NiIr2Ta in P4/mmm
functional: PET-OMat-S (machine-learned potential)
heat of formation: -0.5 eV per atom